Calculated properties

BrGaSe (P21/m) by HSE06+D3 -> calculated smallest direct gap 3.232 eV
As2Ba2O7 (Imma) by SevenNet-l3i5 (machine-learned potential) -> bulk modulus 123 GPa
AlBaO8Sb2 (P-3m1) by SCAN+rVV10 -> volume 16.3 Å³ per atom
GeLi2STe2 (P3m1) by GGA-PBEsol -> volume 21.0 Å³ per atom
Ca2O8Pb3 (C2/m) by r²SCAN -> calculated band gap 1.64 eV
C4HfTa3 (Pmmm), constrained to the Ta3TiC4 lattice by r²SCAN -> density of states within about 0.2 eV of the Fermi level 0.291 states/eV per atom
GaLa2Si (Pmc21) by r²SCAN -> phonon-limited resistivity at 300 K 102.5 μΩ cm
Al2AsO8P (Cmmm), +3.6% [001]/[100] shear strain by GGA-PBEsol -> calculated band gap 1.79 eV
LiCdSBr (P3m1) by LDA -> volume 23.9 Å³ per atom
Hf4O9Sn (C2) by r²SCAN+rVV10 -> electron effective mass 1.63 electron masses
H6KRuY (F-43m) by HSE06 -> volume 10.7 Å³ per atom
HfNb4 (R-3m) by HSE12 -> density of states within about 0.2 eV of the Fermi level 1.004 states/eV per atom, shear modulus (Hill average) 36.09 GPa, Young's modulus (Hill average) 100.7 GPa, elastic constant C11 203.9 GPa, elastic constant C12 126.5 GPa, elastic constant C13 143.6 GPa
Hf2RuZn (P4/mmm) by r²SCAN -> resistivity times mean free path, ρλ (in the basal plane) 31.81 10⁻¹⁶ Ω m², resistivity times mean free path, ρλ (along c) 22.55 10⁻¹⁶ Ω m²
AsBaO6ScSr (F-43m) by GGA-PBEsol -> static dielectric constant 26.4
CaO3 (Aea2) by LDA -> electron effective mass 1.35 electron masses
Ni8Sn (I4/mmm), ε_biax = +1.5% in the (001) plane by SevenNet-l3i5 (machine-learned potential) -> energy relative to the unstrained cell 2.899 meV/atom, mean in-plane stress, positive in tension 2.540 GPa
AsLi3SSe3 (Cm), constrained to the Li3SbSe3S lattice by HSE06 (remark: without LO-TO splitting) -> highest zone-center phonon 387 cm⁻¹
K2S4SnSr (I-42m) by TASK -> calculated smallest direct gap 3.899 eV
BaO3Sn2 (C2/c) by r²SCAN+D3(BJ)-ATM (remark: doubtful: it includes the strain energy of another functional's geometry) -> formation energy -2.00 eV per atom
O6PbRuTe (P312), ε_biax = +1% in the (0001) plane by GGA-PBEsol -> largest spin moment on one atom 1.187 μB, energy relative to the unstrained cell 2.289 meV/atom, mean in-plane stress, positive in tension 2.587 GPa
BiS2Sb3Te4 (Pm) by rVV10 (remark: doubtful: the gap is so narrow that the bands may be crossed or inverted) -> calculated band gap 0.06 eV
Ba3I2N4Sr (P1) by PET-OMat-S (machine-learned potential) (remark: without LO-TO splitting) -> highest zone-center phonon 1255 cm⁻¹
rhombohedral MoS2, under 2 GPa pressure by GFN1-xTB (tight binding) (remark: doubtful: it relaxed to a cell whose proportions differ from the given one's by over 8%) -> calculated band gap 1.13 eV
Ag2Rh5 (I4/mmm), +3% strain applied along the [001] axis by GGA-PBEsol -> density of states within about 0.2 eV of the Fermi level 1.145 states/eV per atom, energy relative to the unstrained cell 7.556 meV/atom, uniaxial stress, positive in tension 5.613 GPa
Al4AsN2P (I-42m) by r²SCAN+SOC -> density of states within about 0.4 eV of the Fermi level 0.137 states/eV per atom
Mg4O7Zn3 (I4/mmm), (001)-plane biaxial strain: -4.5%, cell clamped out of plane by PET-OMat-S (machine-learned potential) -> energy relative to the unstrained cell 53.66 meV/atom, mean in-plane stress, positive in tension -21.96 GPa
AgCu2Zn (Pm) by LDA -> volume 12.7 Å³ per atom
BaLa2O4 (Fd-3m) by HSE06 -> elastic constant C44 40.51 GPa, Poisson's ratio (Hill average) 0.351, longitudinal speed of sound in a polycrystal 4.939 km/s, transverse speed of sound in a polycrystal 2.368 km/s, elastic Debye temperature 289.8 K
Cl6HRu (C2/m), under 2 GPa pressure by HSE06 -> magnetic moment 0.00 μB per atom
wolframite-type O4ScTa by LDA (VWN) -> calculated band gap 4.07 eV
FeNi2Te3 (R-3c) by GGA-PBEsol -> density of states within about 0.4 eV of the Fermi level 0.759 states/eV per atom, spin polarisation near the Fermi level -3.77 %, shear modulus (Hill average) 52.27 GPa, Young's modulus (Hill average) 135.7 GPa, highest zone-centre vibration of the computed cell 236.2 cm⁻¹, largest spin moment on one atom 0.557 μB
SSe2Sn2Te (P3m1) by LDA -> formation energy -0.29 eV per atom